Simulation summary

Task: estimate the HSE06 result for Na2TaBiO6 (R3).
Answer: computed band gap 2.75 eV

Task: estimate the PBEsol result for monoclinic Cu2CdSiS2Te2 (C2) (+2% uniaxial deformation along [001]).
Answer: energy relative to the unstrained cell 1.373 meV/atom and uniaxial stress, positive in tension 0.990 GPa

Q: What does r2SCAN give for triclinic Be2Al2Si2P5N (P1) (-2.4% uniaxial deformation along [100])?
A: The computed band gap is 1.02 eV.

Q: What does r2SCAN give for MgV2Te4 (C2/m)?
A: The volume is 25.9 Å³/atom.

Q: What does mTASK give for tetragonal Au2Zn (I4/mmm)?
A: The density of states within about 0.2 eV of the Fermi level is 0.221 states/eV per atom and the mean Fermi velocity is 13.46 10⁵ m/s.

Task: estimate the AM05 result for BaSc2AgZn (I4mm).
Answer: volume 26.0 Å³/atom

Task: estimate the WC result for tetragonal ZrRhAuZn (I-4m2).
Answer: mean Fermi velocity 1.824 10⁵ m/s

Q: What does revTPSS give for hexagonal Sr2Al3Ge (P-6m2) (remark: doubtful: it includes the strain energy of another functional's geometry)?
A: The formation energy is -0.33 eV/atom.